Computed values

PdAuO2 (R-3m) was studied in SevenNet-0 (machine-learned potential), where its volume per atom equals 15.0 A^3/atom.